β-V₂Zn₂O₇ | PBEsol+DMFT | computed energy band gap: 2.37 eV
TaHf₂Se₆ (No. 148), free-standing 2D crystal, 2 layers | HSE06+D3(BJ) | computed energy band gap: 0.00 eV
SnPdSe₄ (No. 12), free-standing 2D crystal, 2 layers | SCAN+rVV10 | computed energy band gap: 0.74 eV
Sr2ZnO2I2 (I4/mmm), sheet, 2 layers | HSE06+D3 | computed energy band gap: 3.08 eV
Co₃Al₃Pt₂Ir₄ (No. 139) | PBEsol | computed energy band gap: 0.00 eV
Hf3Zr3Al2C2 (Cm) | HSE06 | computed energy band gap: 0.00 eV
Cu₂NaKS₂ (No. 44) | r²SCAN | computed energy band gap: 0.64 eV
GaPdRu₂Sc₄ (No. 166) | HSE06 | computed energy band gap: 0.00 eV
CrCo₂S₄ (No. 111) | optPBE-vdW | computed energy band gap: 0.00 eV
Al₃PdSr, (100)-oriented film, about 13 Å thick, with Mg for the outermost Al | HISS | computed energy band gap: 0.00 eV
NiAu2 (C2/m), (001) surface, 6.7 Å film | HSE06 | computed energy band gap: 0.00 eV
La₃Ba₃AsP₂Se₃ (No. 8) | B3PW91 | computed energy band gap: 1.85 eV